| Formula | System | Theory | Remark | Result |
|---|---|---|---|---|
| clean (110) facet of W | dimethylbis(methylcyclopentadienyl)hafnium adsorbed on a full inhibitor layer of (dimethylamino)trimethylsilane (bound by SiMe3(NMe2) → SiC5H14N* + ½ H2; 2.0 per nm²), less one molecule per cell,, cell footprint 1.48 nm² | r2SCAN+rVV10 | - | shortest adsorbate–surface Hf–W distance (Hf of the adsorbate, W of the surface) 2.87 Å; shortest adsorbate–surface C–W distance (C of the adsorbate, W of the surface) 2.20 Å; z-position of the precursor Hf relative to the top heavy atom of the undisturbed layer -2.3 Å; Q_Bader(adsorbate) -1.34 e |
| amorphous HfO2 with 6.7 OH per nm² after the reaction O-H* + CoCp2 → O-Co(C5H5)* + CpH | reaction Co(C5H5)* + H2 → CoH(C5H5)* + H* (with that H on an atom that held the fragment), cell footprint 1.19 nm² | optB88-vdW//r2SCAN+rVV10 | not checked against measurements; one patch of a glass that a learned potential made; the precursor's own reaction is doubtful; the reference surface relaxed to a lower form | activation energy Ea referenced to the adsorbed state 0.78 eV; ETS relative to the separated reactants 0.69 eV; ΔE_rxn (separated reactants → adsorbed products, surface annealed) 0.35 eV |
| amorphous SiO2 with 4.1 OH/nm² | (ethylcyclopentadienyl)(pyrrolyl)ruthenium adsorbed on a full inhibitor layer of (dimethylamino)trimethylsilane (bound by SiMe3(NMe2) + H* → SiC3H9* + C2H7N; 2.8 per nm²), less one molecule per cell,, cell footprint 1.45 nm² | r2SCAN+rVV10 | one patch of a glass that a learned potential made; the slab has a lower form | shortest distance from the molecule's C to an inhibitor's H 2.56 Å; z-position of the precursor Ru relative to the top heavy atom of the undisturbed layer 0.8 Å; Q_Bader(adsorbate) 0.01 e |
| pristine (100) surface of TiN | reaction [C6H6N]* + AlHMe2 → Me* + [C6H6N]AlHMe* (AlHMe2 = hydridodimethylaluminium) at a full inhibitor layer of aniline (bound by aniline → C6H6N* + ½ H2; 4.5 per nm²), less one molecule per cell,, cell footprint 1.78 nm² | rev-vdW-DF2//r2SCAN+rVV10 | not checked against measurements | ΔE, separated reactants → separated products 1.22 eV |